oxygen vacancy with an added fluorine atom near the interface of orthorhombic Hf₀.₅Zr₀.₅O₂(100) deposited on amorphous SiO₂, 1.9 Å into the a-SiO₂ from interface 1; r²SCAN (remark: one site in one model; shallow levels aren't counted); equilibrium defect charge state for EF at the orthorhombic Hf₀.₅Zr₀.₅O₂ VBM: 1 e; stable charge state (EF at CBM of orthorhombic Hf₀.₅Zr₀.₅O₂): -1 e